Q: What does PBEsol + Boltzmann transport with electron-phonon scattering give for β-MoB (axes c < a < b) (remark: the same calculation in r2SCAN missed its lab check on Hall coefficients for a constant mean free path)?
A: The low-field Hall coefficient R_0 for H ∥ a at T = 295 K is -0.732 ×10⁻¹⁰ m³/C, the normal Hall coefficient at 295 K (low field along b, negative for n-type conduction) is -0.756 ×10⁻¹⁰ m³/C, the low-field ordinary R_H (295 K, H ∥ c) is -1.82 ×10⁻¹⁰ m³/C, the directionally averaged low-field Hall coefficient R_0 at T = 295 K is -1.10 ×10⁻¹⁰ m³/C and the μ_Hall (295 K, e-ph scattering only, from direction-averaged quantities) is 9.1 cm²/(V s).